DFT-r2SCAN gives a vanadium atom occupying a Sn lattice site in perovskite cadmium metastannate (1 in 8) a total magnetization of the cell of 1 μB and a maximum local spin moment of 0.871 μB.
DFT-HSE06 predicts that the (11$\bar{2}$0) Sc$_{2}$AsTe surface in R$\bar{3}$m (13.8 Å film) has an E$_{vac}$ − E$_{F}$ of 3.40 eV.